hybrid DFT (HSE06) run on ordered W0.5Mo0.5Si in P4mm, neutral missing molybdenum atom (VMo), 32-atom host supercell finished: density of states within about 0.4 eV of the Fermi energy = 0.298 states/eV per atom
rev-vdW-DF2 run on B2PSb in R3m (remark: doubtful: it includes the strain energy of another functional's geometry) finished: heat of formation = 0.14 eV atom⁻¹
DFT-PBEsol run on Au2In2BiSb in P-4m2, neutral missing indium atom (VIn) (site 1 of 2), 24-atom host supercell finished: density of states within about 0.4 eV of the Fermi energy = 0.420 states/eV per atom
DFT-PBEsol run on MnGaGe in P4/nmm, substitutional indium impurity at the gallium site (InGa), substituted fraction x = 1/8 finished: ΔE_sub = 0.74 eV
DFT-PBEsol run on Li2NbVSe4 in P-6m2, (11-20) surface, 5.1 Å film finished: mean NN distance = 2.467 Å, film thickness t from the outermost nuclear positions = 3.916 Å, minimum nearest-neighbour distance = 2.320 Å
vdW-DF3-opt1 run on (100) RhCu3 surface in I4/mmm, 7.3 Å thick film finished: density of states within about 0.2 eV of the Fermi energy = 0.853 states/eV per atom
DFT-PBEsol run on CoPdNi4 in Cmmm finished: atomic volume = 11.2 Å3/atom
MACE-MPA-0 (machine-learned potential) run on ordered CdS0.25Se0.75 in Amm2, neutral interstitial sulfur (S_i), supercell size: 32 atoms, reference: pure elements finished: energy of formation = 1.18 eV
DFT-PBEsol run on Y6Si2SbTe3 in P-1, substitutional germanium impurity at the silicon site (GeSi), substituted fraction x = 1/6 finished: ΔE_sub = -0.38 eV
HSE12s run on (11-20) CuIrS2 surface in R-3m, 10.7 Å thick film finished: IP = 5.83 eV
DFT (LDA) run on AsTe2, slab model of the (0001) surface, thickness t ≈ 11 Å finished: density of states within about 0.2 eV of the Fermi energy = 1.156 states/eV per atom
PET-MAD-S 1.6 (machine-learned potential) run on ordered IrIn0.2Al0.8 in P4/mmm finished: heat of formation = -0.86 eV atom⁻¹